Computed values

Q: What does r²SCAN+U give for NaCuZr₂F₁₁ (sodium copper zirconium fluoride) in P-1, triclinic (remark: the magnetic order is undecided)?
A: The site magnetic moment (max.) is 0.83 Bohr magnetons, the magnetisation μ0M is 0.06 T and the energy of the lowest non-ferromagnetic order relative to the ferromagnetic state is 0.0 meV per magnetic atom.

Q: What does r²SCAN give for Ti2MoB6 in P6/mmm?
A: The atomic volume is 8.5 Å³ per atom.

Task: estimate the r²SCAN result for Mg₇ReO₆(O₂)₅ in P1, triclinic.
Answer: atomic volume 9.9 Å³ per atom

Q: What does r²SCAN give for TaSiAs in P4/nmm, tetragonal?
A: The bulk modulus is 169 GPa.